r²SCAN gives the Au2 Sc1 Y2(101) surface (P4/mbm, no. 127) (film thickness 11.8 Å) a mean distance to the nearest neighbour of 2.886 Å, a distance between the film's outermost nuclei of 10.98 Å and a shortest distance between two atoms of 2.808 Å.

r²SCAN predicts that the Mo1 Nb1 Ti1(112̄0) surface (P3m1, no. 156) (film thickness 6.7 Å) has a mean distance to the nearest neighbour of 2.666 Å, a distance between the film's outermost nuclei of 4.424 Å and a shortest distance between two atoms of 2.632 Å.